| Compound | Space group | Theory | Remark | one-third of the trace of the high-frequency dielectric tensor | Directionally averaged long-wavelength refractive index |
|---|---|---|---|---|---|
| half-Heusler NbIrGe | F-43m | DFT-PBEsol | doubtful | 21.32 | 4.617 |